{"compound": "LaAlSi2", "space_group": "P-3m1", "system": "(11-20)-oriented surface, film thickness 10.4 Å", "method": "rev-vdW-DF2", "density of states within about 0.2 eV of the Fermi energy [states/eV per atom]": 0.327}